Computed values

According to r²SCAN, Hf2SiN4 [Fd-3m] has a formation energy of -1.42 eV per atom.